NbRu₃ (space group I4/mmm, no. 139) (on the lattice of NbAl3) was studied in optB88-vdW, where its density of states within about 0.2 eV of the Fermi level equals 1.335 states/eV per atom and its mean Fermi velocity equals 3.674 10⁵ m/s.